Simulation summary

1. Pt₂Si in No. 139, isolated [110] wire in vacuum, 0.46 nm in diameter,, 6 atoms per unit cell, composition Pt₄Si₂, competing magnetic state with local moments up to 0.04 μ_B summing to 0.18 μ_B: DFT (r2SCAN) (remark: partly reconstructed from the ideal cut) total energy relative to the non-spin-polarised solution (per cell of 6 atoms) -0.005 eV
2. AlH3(N(CH3)3) adsorbed on Al-terminated RuAl(100) precovered with 1.9 dmbd per nm², 1.61 nm² cell, dmbd: 2,3-dimethylbutadiene: rev-vdW-DF2 (remark: this method missed its lab check on clean surfaces; the clean surface's cell may differ in width) ΔE_ads relative to the clean surface (positive = weaker adsorption) 0.07 eV
3. amorphous indium gallium zinc oxide with an atomic ratio of In:Ga:Zn = 2:1:2, Zn atom (bonded to 5 O; 2.83 Å from the defect) at two interstitial H from a split H2 (charge 0; as one H on metal and a hydroxyl; the metals nearest to either H are Zn at 1.6 Å, In at 2.7 Å, In at 2.8 Å, Zn at 2.8 Å and In at 3.1 Å): DFT (r2SCAN) (remark: not checked against measurements; a learned potential made the glass; with the core hole its sign may differ) Zn 1s binding energy shift without final-state effects, relative to the Zn average in the defect-free film 0.01 eV, defect-induced initial-state shift in the Zn 1s binding energy of the same atom 0.28 eV
4. pristine β-Ga₂O₃(010), Cl atom (bonded to 2 Ga of the surface) of reacted ZrCl4 (split into Cl3Zr (on Ga and O) and Cl (on Ga)), surface coverage 0.73 nm⁻²: PBEsol ΔSCF on r2SCAN+rVV10 geometries (remark: its lab check passed, but had no case like this; the surface is metastable, as it has a lower form; other products may be lower) Cl 2p3/2 core ionization energy (relative to the vacuum level of the surface with no adsorbate, calibrated using one experimental peak) 205.62 eV
5. bare (100)-oriented copper surface, C atom (in C2H6Al; bonded to 3 H and Al) of the adsorbed product of the step AlMe3 → AlMe2* + Me*, surface coverage 0.99 nm⁻²: PBEsol ΔSCF on r2SCAN+rVV10 geometries (remark: its lab check passed, but had no case like this; the product may have lower forms) C 1s BE (vs. E_F, one-point calibration to experiment) 283.36 eV
6. (2×1)-reconstructed Ge(100) surface with each dimer atom capped by a single F, etch step (*Ge)2(*GeF)GeF + HCl(g) → (*Ge)2GeClF + *GeHF (HCl breaking the Ge-Ge dimer bond), simulation cell of 1.28 nm²: RPBE//r2SCAN+rVV10 (remark: not checked against measurements) energy of adsorption before reaction (negative = favourable) 0.11 eV, product energy relative to the separated reactants -0.19 eV
7. Ir(100) with adsorbed cyclo-C(CH₂CH₃)(O)CHCCCH: r2SCAN+rVV10//rev-vdW-DF2 (remark: the same calculation in rev-vdW-DF2 missed its lab check) formation energy relative to CH₄(g), H₂O(g) and H₂(g) 7.07 eV
8. bare tetragonal SrTiO3(001), SrO-ended, ordered monolayer of the carboxylic acid C11H5F17O2 (R-COOH → RCOO* + H*, R = 1H,1H,2H,2H-perfluorodecyl, H* on a surface anion), 3.3 molecules per square nanometre, with 1 in the computational cell: rev-vdW-DF2 (remark: this kind of calculation missed its lab check; such changes were mostly too negative) vacuum level shift ΔE_vac on coating, excluding band bending 3.25 eV
9. a-In-Ga-O (cation ratio In:Ga = 1:2), O atom (neighbours Ga at 1.80 Å (which has 4 O), Ga at 1.90 Å (4 O), In at 2.20 Å (5 O); 2.41 Å from the defect) at interstitial H (charge -1; as H on metal; nearest metals Ga at 1.7 Å, In at 1.9 Å, In at 2.4 Å, Ga at 2.9 Å and Ga at 3.4 Å): DFT (r2SCAN) (remark: such values missed their lab check; a learned potential made the glass; usually not the lowest form at this charge) ¹⁷O quadrupole coupling constant (C_Q) 3.38 MHz, η (EFG) 0.72
10. alpha-Al2O3 in R-3c, Tc on Al's site, charge 0, spin 1, about C1 symmetry, nucleus: Al with 6 O at 1.85 to 1.96 Å, 2.84 Å from the atom with the most spin: hybrid DFT (HSE06) aluminum-27 nuclear quadrupole coupling eQV_zz/h -1.85 MHz, quadrupole asymmetry parameter 0.55, integrated spin magnetization in the atom's Voronoi volume 0.002 electrons, s-orbital spin population in the atom's PAW sphere 0.001 electrons, p-projected spin magnetization within the atom's PAW sphere -0.001 electrons, d contribution to the site's PAW-sphere spin magnetisation 0.001 electrons
11. a-Ga-Zn-O (cation ratio Ga:Zn = 1:2), Zn atom (bonded to 4 O; 3.88 Å from the defect) at an O vacancy (charge +2; the missing O was bonded to 1 Ga and 2 Zn; nearest metals Zn at 1.7 Å, Ga at 2.6 Å, Zn at 3.1 Å, Zn at 3.2 Å and Ga at 3.3 Å): DFT (r2SCAN) (remark: such values missed their lab check; a learned potential made the glass) C_Q(⁶⁷Zn) 18.4 MHz, η (EFG) 0.87
12. SiO2 on Si0.75Ge0.25(110) strained to Si, Si dangling bond (backed by three Si, a centre of the Pb family) with added NH2 near the interface, 0.8 Å into the Si0.75Ge0.25 from interface 2: DFT (r2SCAN) (remark: one site in one model; the site was built around H, so may be tight; a lower structure may be missing; its depth differs with its charge; not checked against measurements) NH₂-radical binding energy (bound if >0), q = 0 before and after binding 3.28 eV, NH₂ dissociation energy to the free NH₂ radical, Fermi level at the valence-band edge of Si₀.₇₅Ge₀.₂₅ 3.28 eV, passivation energy relative to a free NH₂ radical (positive for binding), mid-gap Fermi level in Si₀.₇₅Ge₀.₂₅ 3.28 eV, E_b(NH₂) relative to the isolated NH₂ radical, E_b > 0 if bound, E_F = E_C of Si₀.₇₅Ge₀.₂₅ 3.28 eV
13. Si–N bond cleavage in the silicon oxynitride cluster model Si(OSiH₃)₃-NHSiH₃ by H₂PO₄⁻ in aqueous solution, 3 extra explicit H2O, [etchant] = 1 M, associative pathway: ωB97M-V/SMD//B3LYP-D4 (remark: this method missed its lab check) ΔG of the product complex vs. separated reactants (25 °C) -6.3 kJ/mol
14. [Sr(C₂O₄)(H₂O)₆] = [Sr(C₂O₄)(OH)(H₂O)₅]⁻ + H⁺ in aqueous solution, ligand, in any protonation state: oxalate: r2SCAN-D4/SMD//B3LYP-D4 with no outer waters and a literature proton hydration energy (remark: the same calculation in ωB97M-V/SMD missed its lab check; the method's mean absolute error on like measurements is 4.0 log units) pK_a at 25 °C 16.3
15. Ta₂C in No. 164, vacancy-mediated migration of Cd, on the Ta sublattice, in a pair with one Ta vacancy: DFT (r2SCAN) (remark: not checked against measurements) impurity–vacancy binding energy (positive if attractive) 1.12 eV
16. aqueous cleavage of the Si-Sb bond of Si(OH)3-SbH2 (a cluster model of antimony-doped silicon) by F⁻, 3 extra explicit H2O, [etchant] = 1 M, associative pathway: ωB97M-V/C-PCM//B3LYP-D4 (remark: this method missed its lab check) Gibbs free energy of association of the separated reactants into the reactant complex at 25 °C 7.2 kJ/mol, Gibbs free energy of the first transition state (Si-F bond formation) relative to the separated reactants at 25 °C 32.8 kJ/mol, relative free energy ΔG of the adduct IM1 at 25 °C (separated reactants taken as zero) 3.6 kJ/mol, free energy of intermediate 2, with the bond cleaved and a new group on the centre, relative to the isolated reactants at 25 °C -42.7 kJ/mol, Gibbs energy ΔG of transition state 3 (hydrogen transfer step) with respect to infinitely separated reactants at 25 °C -5.8 kJ/mol, ΔG of the product complex vs. separated reactants (25 °C) -53.7 kJ/mol
17. a-Al₂O₃-coated a-In₃GaZn₂O₈, O atom (bonded to 2 Al at 1.75 to 1.77 Å and 1 Ga at 2.17 Å; 4.9 Å from the defect's centre; 1.8 Å into the amorphous Al2O3 from the interface) at an O vacancy (charge 0; 2.8 Å into the amorphous In3GaZn2O8 from the interface) in a stack: PBEsol ΔSCF on HSE06 geometries (remark: atoms' shifts narrowly missed their lab check; one small model of the interface; includes a wider rearrangement of the stack) ΔBE(O 1s) vs. the interior mean of defect-free amorphous Al₂O₃ -0.14 eV, ΔE_init(O 1s) relative to the mean binding energy inside defect-free a-Al₂O₃ 0.29 eV, O 1s final-state shift, referenced to the mean peak position in the interior of the pristine amorphous Al₂O₃ -0.43 eV
18. sphalerite-type ZnS(110), clean surface, etch step CH3F(g) → CH3 (on 1 S) + F (on 1 Zn) (CH3F breaking its C-F bond), surface area of 1.22 nm² per cell: RPBE//r2SCAN+rVV10 (remark: not checked against measurements) activation energy from the adsorbed state 1.30 eV, energy of the transition state relative to the isolated reactants 1.33 eV, activation energy of the reverse reaction 1.18 eV, overall activation energy, taken as the largest climb from any state to a later one 1.33 eV
19. aqueous acid attack by H₃O⁺ on cluster-modeled AlP (Al(OH)₂(H₂O)-PH₂) with hydrolytic Al-P bond rupture, 1 M etchant, +3 explicit H2O, hydrolytic cleavage: PBE0-D3(BJ)/SMD//B3LYP-D4 (remark: this method missed its lab check; the change with temperature is unreliable; the metal has fewer neighbors than in many solids, so may react far more easily than its film; the metal may hold too few waters; ωB97M-V's barriers on metals are below measured ones) lg(k/s⁻¹) per bond from Eyring theory at 80 °C and c(etchant) = 1 mol/L 8.2, lg(k/s⁻¹) per bond from Eyring theory at 160 °C and c(etchant) = 1 mol/L 7.8
20. boron interstitial in the subsurface region of tetragonal WSi₂(112) (Si-terminated), energetically most favourable site up to 2.15 Å into the slab, at 1.2 B atoms per square nanometre: r2SCAN+rVV10 on rescaled rev-vdW-DF2 geometries (remark: the same calculation in rev-vdW-DF2 missed its lab check on pure metals) energy of absorption per B atom from BH₃ gas with release of 3/2 H₂ gas (negative if exothermic) -0.37 eV
21. RuTi in No. 221, vacancy-mediated migration of Os, at a Ti lattice site with a paired Ti vacancy, rich limits bounded by the pure elements or by spontaneously forming vacancies, no competing compounds included: optB86b-vdW on r2SCAN geometries (remark: the same calculation in r2SCAN missed its lab check; may not be converged with the cell's size; an upper bound; diffusion in real samples may be far faster) activation energy of diffusion with equilibrium vacancies, Ru-rich 4.62 eV, activation energy of diffusion with equilibrium vacancies, Ti-rich 6.15 eV
22. elementary step SiH(CH₃)₃* → Si(CH₃)₃* + H* on Cl-covered Ru(0001) with 5.9 preadsorbed Cl atoms per nm², in-plane cell area 1.02 nm²: harmonic transition-state theory on rev-vdW-DF2 (remark: this method missed its lab check on clean surfaces' barriers; may be too fast, as any rise to the separated fragments isn't counted) log10(k_f/s⁻¹) at 200 °C 9.4, log10(k_f/s⁻¹) at 300 °C 9.8, log10(k_f/s⁻¹) at 400 °C 10.1
23. half-cell reaction [As(C₆H₄O₂)(OH)₄]⁻ + 2 H⁺ + 2 e⁻ ⇌ [AsO(C₆H₄O₂)]⁻ + 3 H₂O (aqueous), ligand, in any protonation state: catecholate: ωB97M-V/SMD//B3LYP-D4 with 12 explicit outer waters (remark: the method's mean absolute error on like measurements is 0.19 V) E°_red (vs. SHE) 0.42 V
24. Ni₂Si in No. 62, structure type Co₂Si, lattice parameters b < a < c, [001] tensile test under uniaxial stress conditions: RPBE σ_true at 11.2% tensile strain 10.8 GPa, σ_true at 12.5% tensile strain 11.0 GPa, σ_true at 15% tensile strain 11.9 GPa, σ_true at 17.5% tensile strain 12.6 GPa, σ_true at 18.8% tensile strain 12.9 GPa, σ_true at 20% tensile strain 13.0 GPa
25. hydroxylated α-cristobalite SiO₂(101) (single silanols, 4.9 OH/nm²), band of the O-C stretch of CH bonded to two C and O (mixed with the rock of CH3 bonded to C; the higher in wavenumber of 2 such; one mode per cell) at the reacting site after the step O-SiMe3* + [AlMe2(OiPr)]2 → O-Al2Me3(OiPr)2* + SiMe4 (earlier: SiMe3(NMe2) binds at O-H and loses NMe2 as HNMe2), in-plane cell area of 1.6 nm²: rev-vdW-DF2 (remark: such values missed their lab check in r2SCAN+rVV10; the product may have lower forms) band position (harmonic approximation) 980 1/cm
26. initially clean Pd(100) after adsorption of 6.6 Cl atoms per nm², surface area of 1.21 nm² per cell: r2SCAN+rVV10 (remark: from a provisional projection; its electronic state is in doubt; r2SCAN+rVV10's magnetism here may be an artefact) ICOHP_avg,before of retained Pd–Pd back bonds for surface Pd that ends up bonded to 2 added Cl -0.94 eV, average back-bond ICOHP to Pd after surface modification (unbroken bonds, surface Pd with 2 added Cl) -0.82 eV
27. monoclinic HfO₂, (In_Hf–S_O) defect complex, charge 0, spin 1/2, on the O site with 3 Hf at a mean 2.08 Å, about C1 symmetry, nucleus: O with 4 Hf at 2.15 to 2.24 Å, 2.85 Å from the atom with the most spin: r2SCAN on HSE06 geometries (remark: this charge is never the stable one; in a test radical the isotropic part was over 25% off the all-electron value) ¹⁷O Fermi contact term -14.5 MHz, anisotropic part b of the ¹⁷O hyperfine interaction (A∥ = a_iso + 2b) -6.65 MHz
28. OH-terminated Si(111) (one OH per surface Si atom), band of the Hf-O stretch of O bonded to Hf and Si (mixed with the motion of the slab's own bonds; one mode per cell) at the reacting site after the step O-H* + HfCl4 → O-HfCl3* + HCl, in-plane cell area of 1.2 nm²: r2SCAN+rVV10 (remark: an idealized termination; the product may have lower forms) band position (harmonic approximation) 466 1/cm, harmonic wavenumber after deuteration (H → D) 467 1/cm
29. a-In-Ga-O (cation ratio In:Ga = 3:1), O atom (bonded to 3 In and 1 Ga at 1.88 to 2.33 Å), defect-free, melt-quenched sample 7: LAK on r2SCAN geometries (remark: such values missed their lab check; a learned potential made the glass) ¹⁷O quadrupole coupling constant (C_Q) 2.63 MHz
30. a-SiOₓ (x = 1.5, Si₄₄O₆₆ model), reaction Si-O + NH3 → Si-NH2 + H-O of one molecule with one Si-O bond, at one 1.63 Å bond picked for a low transition state, with the attacked Si bonded to 3 O and 1 Si, and the leaving O to 2 Si at an angle of 157° to the bond, at the transition state: r2SCAN+rVV10 (remark: the glass is a bond-switching model; the highest of 2 saddles; a higher saddle may lie on the way) magnitude of the imaginary frequency with all other glass atoms fixed 37 1/cm, Si(attacked)–O(leaving) distance 2.66 Å, d(Si–N) between the attacked atom and the N from the molecule 1.83 Å, distance d(N–H) between the molecule's N and the H being transferred 1.06 Å, internuclear distance r from the migrating H to the leaving-group O 1.59 Å
31. a shorted capacitor of wurtzite Al0.67Sc0.33N (0001) between Mo(110) electrodes, 8 cation planes thick, ordered alloy with zigzag chains of the rarer cation, bcc Mo strained to fit the film, abrupt single-domain model, with 1 N removed and 1 O added for each outermost cation at its top interface, polarized toward the top interface: r2SCAN+rVV10 (remark: not checked against measurements; includes any change in the interface's reconstruction) uncorrected N-exchange energy of the interface with respect to the stoichiometric interface, N₂ and O₂ at 0 K -2.76 eV per N replaced
32. RhAl in Pm-3m, Ca migration by the vacancy mechanism, on Rh's site, paired with a vacancy of Rh, rich limits set by the pure elements or spontaneous vacancies, ignoring other compounds: RPBE on r2SCAN geometries (remark: the same calculation in r2SCAN missed its lab check; may not be converged with the cell's size; an upper bound; diffusion in real samples may be far faster) activation energy of diffusion with equilibrium vacancies, Rh-rich 4.56 eV, activation energy of diffusion with equilibrium vacancies, Al-rich 2.97 eV